ordered Zr0.5Hf0.5Ge0.5Si0.5O4 (Pmmm)
functional: DFT (PBE)
density: 6.194 g/cm³
mean distance to the nearest neighbour: 1.939 Å
lattice constant a: 3.039 Å
lattice constant b: 6.563 Å
lattice constant c: 6.700 Å
mean distance from Ge to its 6 nearest neighbours: 2.000 Å

FeTeSe (Pmn21)
functional: DFT (r2SCAN)
density: 7.721 g/cm³
mean distance to the nearest neighbour: 2.448 Å
lattice constant a: 3.744 Å
lattice constant b: 5.011 Å
lattice constant c: 6.016 Å
mean distance from Te to its 3 nearest neighbours: 2.506 Å

TiGe3N4O2 (P1)
functional: DFT (PBEsol)
density: 3.982 g/cm³
mean distance to the nearest neighbour: 1.809 Å
lattice constant a: 5.228 Å
lattice constant b: 5.628 Å
lattice constant c: 5.635 Å
mean distance from Ti to its 4 nearest neighbours: 1.878 Å

Li6Cl4IBr (Cmmm)
functional: DFT (PBEsol)
density: 2.867 g/cm³
mean distance to the nearest neighbour: 2.513 Å
lattice constant a: 5.356 Å
lattice constant b: 15.78 Å
lattice constant c: 5.350 Å
mean distance from Br to its 6 nearest neighbours: 2.691 Å

Hf2TiSiO8 (I-4m2)
functional: DFT-LDA
density: 6.993 g/cm³
mean distance to the nearest neighbour: 1.769 Å
lattice constant a: 6.605 Å
lattice constant c: 6.107 Å
mean distance from Si to its 4 nearest neighbours: 1.634 Å
mean distance from Ti to its 4 nearest neighbours: 1.775 Å

SiGe3 (P-4m2)
functional: DFT (PBEsol)
density: 4.645 g/cm³
mean distance to the nearest neighbour: 2.417 Å
mean distance from Ge to its 4 nearest neighbours: 2.432 Å
mean distance from Si to its 4 nearest neighbours: 2.407 Å

Pd2PtNi3Ge2Si (Pm)
functional: DFT (PBEsol)
density: 10.59 g/cm³
mean distance to the nearest neighbour: 2.358 Å
lattice constant a: 6.232 Å
lattice constant b: 3.475 Å
lattice constant c: 6.283 Å
β of the conventional cell: 119.2 °

InAl2P3 (P3m1)
functional: DFT (PBEsol)
density: 3.289 g/cm³
mean distance to the nearest neighbour: 2.396 Å
lattice constant a: 3.954 Å
lattice constant c: 19.52 Å
mean distance from P to its 4 nearest neighbours: 2.429 Å

CrFeB8 (P2/m)
functional: DFT (PBEsol)
density: 4.518 g/cm³
mean distance to the nearest neighbour: 1.771 Å
lattice constant a: 4.573 Å
lattice constant b: 2.923 Å
lattice constant c: 5.343 Å
β of the conventional cell: 90.30 °

Bi5SbTe5Se (P3m1)
functional: PBE+D3(BJ)
density: 8.039 g/cm³
mean distance to the nearest neighbour: 3.067 Å
lattice constant a: 4.369 Å
lattice constant c: 23.53 Å
mean distance from Bi to its 3 nearest neighbours: 3.062 Å
mean distance from Sb to its 3 nearest neighbours: 3.026 Å

Cs4H4Se3SO16 (P1)
functional: DFT (PBEsol)
density: 3.661 g/cm³
mean distance to the nearest neighbour: 1.620 Å
lattice constant a: 5.980 Å
lattice constant b: 8.301 Å
lattice constant c: 10.04 Å
mean distance from S to its 4 nearest neighbours: 1.497 Å

ordered Sr0.5Ca0.5MgO4 (P-1)
functional: DFT (PBEsol)
density: 3.678 g/cm³
mean distance to the nearest neighbour: 1.720 Å
lattice constant a: 5.028 Å
lattice constant b: 5.149 Å
lattice constant c: 5.307 Å
mean distance from Ca to its 6 nearest neighbours: 2.326 Å

LaLuZr2O7 (Imma)
functional: DFT (PBEsol)
density: 6.883 g/cm³
mean distance to the nearest neighbour: 2.128 Å
lattice constant a: 7.450 Å
lattice constant b: 7.457 Å
lattice constant c: 10.57 Å
mean distance from La to its 8 nearest neighbours: 2.508 Å

Hf3ZrN4 (Pm-3m)
functional: DFT (PBE)
density: 12.00 g/cm³
mean distance to the nearest neighbour: 2.277 Å
lattice constant a: 4.555 Å
mean distance from Zr to its 6 nearest neighbours: 2.277 Å
mean distance from Hf to its 6 nearest neighbours: 2.277 Å

ordered In0.5Ga0.5AlO3 (R3)
functional: DFT (PBEsol)
density: 5.663 g/cm³
mean distance to the nearest neighbour: 1.922 Å
lattice constant a: 5.031 Å
lattice constant c: 13.42 Å
mean distance from In to its 6 nearest neighbours: 2.170 Å
mean distance from Ga to its 6 nearest neighbours: 2.007 Å

Ba4Pt2LiAuAs4 (Imm2)
functional: DFT (PBEsol)
density: 7.780 g/cm³
mean distance to the nearest neighbour: 2.804 Å
lattice constant a: 4.379 Å
lattice constant b: 18.54 Å
lattice constant c: 7.587 Å
mean distance from Au to its 3 nearest neighbours: 2.565 Å

ordered Al0.5In0.25Ga0.25N (Cm)
functional: DFT (PBE)
density: 5.019 g/cm³
mean distance to the nearest neighbour: 1.944 Å
lattice constant a: 11.95 Å
lattice constant b: 3.253 Å
lattice constant c: 5.659 Å
β of the conventional cell: 117.7 °

ordered Ga0.25Sc0.25Al0.5N (Pm)
functional: DFT (PBE)
density: 3.937 g/cm³
mean distance to the nearest neighbour: 1.929 Å
lattice constant a: 5.126 Å
lattice constant b: 3.246 Å
lattice constant c: 5.695 Å
β of the conventional cell: 90.09 °

ordered YSc0.5Al0.5Ga2N4 (C2/m)
functional: DFT (PBEsol)
density: 6.100 g/cm³
mean distance to the nearest neighbour: 2.110 Å
lattice constant a: 20.20 Å
lattice constant b: 3.106 Å
lattice constant c: 5.615 Å
β of the conventional cell: 98.08 °

Ir3Te2Se4 (Cm)
functional: DFT (r2SCAN)
density: 10.06 g/cm³
mean distance to the nearest neighbour: 2.517 Å
lattice constant a: 19.11 Å
lattice constant b: 3.855 Å
lattice constant c: 5.146 Å
β of the conventional cell: 91.64 °

CdGeS2 (Pm)
functional: DFT (PBEsol)
density: 5.247 g/cm³
mean distance to the nearest neighbour: 2.506 Å
mean distance from Ge to its 6 nearest neighbours: 2.707 Å
mean distance from Cd to its 6 nearest neighbours: 2.716 Å

Pd3PtGeSi3 (Pm)
functional: DFT (PBE)
density: 8.973 g/cm³
mean distance to the nearest neighbour: 2.464 Å
lattice constant a: 5.666 Å
lattice constant b: 3.555 Å
lattice constant c: 6.168 Å
β of the conventional cell: 90.09 °

ordered Sn0.5Ge0.5Se0.25S0.5Te0.25 (Pm)
functional: rev-vdW-DF2
density: 5.295 g/cm³
mean distance to the nearest neighbour: 2.607 Å
lattice constant a: 4.694 Å
lattice constant b: 3.973 Å
lattice constant c: 10.99 Å
β of the conventional cell: 90.54 °

BaSrC4N4S4 (C2)
functional: DFT (PBEsol)
density: 2.736 g/cm³
mean distance to the nearest neighbour: 1.530 Å
lattice constant a: 10.21 Å
lattice constant b: 6.607 Å
lattice constant c: 8.228 Å
β of the conventional cell: 90.18 °

InGa2Al3As4P2 (P1)
functional: DFT (PBEsol)
density: 4.234 g/cm³
mean distance to the nearest neighbour: 2.418 Å
lattice constant a: 8.013 Å
lattice constant b: 8.014 Å
lattice constant c: 10.61 Å
mean distance from As to its 4 nearest neighbours: 2.475 Å

ordered LiBr0.25Cl0.75 (Pm-3m)
functional: DFT (PBE)
density: 2.463 g/cm³
mean distance to the nearest neighbour: 2.622 Å
lattice constant a: 5.245 Å
mean distance from Cl to its 6 nearest neighbours: 2.622 Å
mean distance from Br to its 6 nearest neighbours: 2.622 Å

In12P6As3BiSb2 (P1)
functional: DFT (PBEsol)
density: 5.440 g/cm³
mean distance to the nearest neighbour: 2.596 Å
lattice constant a: 8.647 Å
lattice constant b: 9.646 Å
lattice constant c: 9.663 Å
mean distance from Sb to its 4 nearest neighbours: 2.769 Å

Mg3ZnS2Se2 (Fmm2)
functional: DFT (PBEsol)
density: 3.201 g/cm³
mean distance to the nearest neighbour: 2.415 Å
lattice constant a: 8.075 Å
lattice constant b: 8.120 Å
lattice constant c: 11.40 Å
mean distance from Zn to its 4 nearest neighbours: 2.395 Å

MgZnSi2O6 (I222)
functional: DFT (PBEsol)
density: 2.855 g/cm³
mean distance to the nearest neighbour: 1.688 Å
lattice constant a: 5.471 Å
lattice constant b: 9.448 Å
lattice constant c: 10.88 Å
mean distance from Zn to its 4 nearest neighbours: 1.942 Å

Fe4CoNi3Al8 (Pm-3m)
functional: DFT (PBE)
density: 5.923 g/cm³
mean distance to the nearest neighbour: 2.473 Å
lattice constant a: 5.739 Å
mean distance from Ni to its 8 nearest neighbours: 2.493 Å
mean distance from Co to its 8 nearest neighbours: 2.461 Å

Ga2Al3InP4As2 (Cm)
functional: DFT (r2SCAN)
density: 3.824 g/cm³
mean distance to the nearest neighbour: 2.393 Å
lattice constant a: 17.30 Å
lattice constant b: 3.963 Å
lattice constant c: 7.929 Å
β of the conventional cell: 103.3 °

Hf4AgZnAl4Ga2 (P-1)
functional: DFT (PBEsol)
density: 9.348 g/cm³
mean distance to the nearest neighbour: 2.738 Å
lattice constant a: 5.187 Å
lattice constant b: 5.204 Å
lattice constant c: 9.056 Å
mean distance from Al to its 6 nearest neighbours: 2.616 Å